Calculated properties

RuFe3Si4 [R3, No. 146], +1% biaxial strain in (0001), no Poisson relaxation; GGA-PBEsol; average nearest-neighbor distance ⟨dNN⟩ 2.293 Å; shortest center-to-vertex distance in the Si coordination polyhedron 2.285 Å; maximum first-shell bond length around silicon 2.885 Å
HfTaTe4, freestanding sheet, isotropic in-plane strain of +1%; GGA-PBE; average nearest-neighbor distance ⟨dNN⟩ 2.841 Å; thickness between the outermost atoms 3.599 Å; shortest center-to-vertex distance in the Hf coordination polyhedron 2.881 Å; maximum first-shell bond length around hafnium 2.882 Å
WMoSe3Te [P3m1, No. 156], -2.25% axial strain along [1-100] at fixed cross-section; PBE+D3(BJ); average nearest-neighbor distance ⟨dNN⟩ 2.551 Å; shortest center-to-vertex distance in the W coordination polyhedron 2.522 Å; maximum first-shell bond length around tungsten 2.711 Å
WTaGeSi3 [P4mm, No. 99], shear strain of +4.5% between the [100] and [001] directions; GGA-PBEsol; average nearest-neighbor distance ⟨dNN⟩ 2.620 Å; shortest center-to-vertex distance in the Ta coordination polyhedron 2.628 Å; maximum first-shell bond length around tantalum 2.734 Å